bare W(110) surface, reaction Mo(MeCp)(CO)2(NO) → Mo(MeCp)(CO)(NO)* + CO* (Mo(MeCp)(CO)2(NO) = dicarbonyl(methylcyclopentadienyl)(nitrosyl)molybdenum) at a full inhibitor layer of acetylacetone (enol) (bound by Hacac → C5H7O2* + ½ H2; 2.7 per nm²), A = 1.48 nm², P = 10 Pa / transition-state theory on optB88-vdW//r2SCAN+rVV10 (remark: not checked against measurements; from a constrained structure, not a true saddle; the top may be a constrained point on the way into the layer; with estimated vibrations) / log10 of the rate constant from the adsorbed state in s⁻¹ at 250 °C: -13.5
amorphous Al2O3 with 7.2 OH per nm², reaction MoCl5 → MoCl4* + Cl* at a full inhibitor layer of CF3C2H4SH (bound by CF3C2H4SH + OH* → C3H4SF3* + H2O; 2.7 per nm²), less one molecule per cell,, 1.11 nm² cell, gas at 10 Pa / transition-state theory on HSE06-D3(BJ)//r2SCAN+rVV10 (remark: not checked against measurements; from a constrained structure, not a true saddle; one patch of a glass that a learned potential made; the slab has a lower form; with estimated vibrations) / log10 of the rate constant from the adsorbed state in s⁻¹ at 400 °C: 2.0
a-Si3N4 with 4.3 NH2/nm² and 4.3 NH/nm², reaction [C5H7O2]* + WF6 → F* + [C5H7O2]WF5 at a full inhibitor layer of acetylacetone (enol) (bound by Hacac + NH2* → C5H7O2* + NH3; 3.4 per nm²), A = 1.16 nm², P = 10 Pa / transition-state theory on HSE06-D3(BJ)//r2SCAN+rVV10 (remark: not checked against measurements; a higher saddle may lie on the way; an unconfirmed saddle; its edge-sharing tetrahedra may be unusually reactive; one patch of a glass that a learned potential made; the slab has a lower form; with estimated vibrations) / log10 of the rate constant from the adsorbed state in s⁻¹ at 400 °C: -12.8
non-crystalline SiO2 with 4.1 surface OH groups per square nanometer, reaction [C5H13O2Si]* + Ru(tmm)(CO)3 → [C5H13O2Si]Ru(tmm)(CO)2* + CO (Ru(tmm)(CO)3 = tricarbonyl(trimethylenemethane)ruthenium) at a full inhibitor layer of trimethoxy(propyl)silane (bound by Si(nPr)(OMe)3 + H* → SiC5H13O2* + CH4O; 2.8 per nm²), less one molecule per cell,, A = 1.45 nm², P = 10 Pa / transition-state theory on HSE06-D3(BJ)//r2SCAN+rVV10 (remark: not checked against measurements; an unconfirmed saddle; one patch of a glass that a learned potential made; the slab has a lower form; with estimated vibrations) / log10 of the rate constant from the adsorbed state in s⁻¹ at 250 °C: -8.5
bare Ru(0001) surface, reaction Hf(OtBu)4 → C16H35HfO4* + H* (by C-H scission; Hf(OtBu)4 = tetrakis(tert-butoxo)hafnium) at a full inhibitor layer of acetylacetone (enol) (bound by Hacac → C5H7O2* + ½ H2; 2.5 per nm²), A = 1.57 nm², P = 10 Pa / transition-state theory on optB88-vdW//r2SCAN+rVV10 (remark: not checked against measurements; the inhibitors move aside, over an unknown barrier; with estimated vibrations) / log10 of the rate constant from the adsorbed state in s⁻¹ at 250 °C: -6.9
amorphous HfO2 with 6.7 OH per nm², reaction Ru(tmm)(CO)3 → Ru(tmm)(CO)2* + CO (Ru(tmm)(CO)3 = tricarbonyl(trimethylenemethane)ruthenium) at a full inhibitor layer of trimethoxy(propyl)silane (bound by Si(nPr)(OMe)3 + H* → SiC5H13O2* + CH4O; 2.5 per nm²), 1.19 nm² cell, gas at 10 Pa / transition-state theory on HSE06-D3(BJ)//r2SCAN+rVV10 (remark: not checked against measurements; from a constrained structure, not a true saddle; one patch of a glass that a learned potential made; with estimated vibrations) / log10 of the rate constant from the adsorbed state in s⁻¹ at 250 °C: -37.9
Cu2O(100) with 5.6 bridging OH per nm² (a model of copper's native oxide), reaction O-H* + HfI4 → O-HfI3* + HI, 1.43 nm² cell, gas at 10 Pa / transition-state theory on rev-vdW-DF2//r2SCAN+rVV10 (remark: this method missed its lab check on sticking probabilities; includes a rearrangement of the surface; with estimated vibrations) / log10 of the rate constant from the adsorbed state in s⁻¹ at 250 °C: 2.6
bare Co(0001) surface, reaction MoCp2H2 → C10H11Mo* + H* (by C-H scission; MoCp2H2 = bis(cyclopentadienyl)dihydridomolybdenum), A = 0.84 nm², P = 10 Pa / transition-state theory on optB88-vdW//r2SCAN+rVV10 (remark: r2SCAN+rVV10 missed its lab check on sticking probabilities; a higher saddle may lie on the way; crowded by its periodic images; the adsorbed molecule has a nearly broken bond; with estimated vibrations) / log10 of the rate constant from the adsorbed state in s⁻¹ at 250 °C: 8.3
model native oxide of W: a-WO3, 4.1 OH nm⁻², reaction [C4H9O3P]H* + Ru(EtCp)2 → [C4H9O3P]Ru(EtCp)* + EtCpH (Ru(EtCp)2 = bis(ethylcyclopentadienyl)ruthenium) at a full inhibitor layer of butylphosphonic acid (bound by BuPO3H2 + OH* → PC4H10O3* + H2O; 1.4 per nm²), less one molecule per cell,, A = 1.46 nm², P = 10 Pa / transition-state theory on HSE06-D3(BJ)//r2SCAN+rVV10 (remark: not checked against measurements; one patch of a glass that a learned potential made; with estimated vibrations) / log10 of the rate constant from the adsorbed state in s⁻¹ at 250 °C: -11.4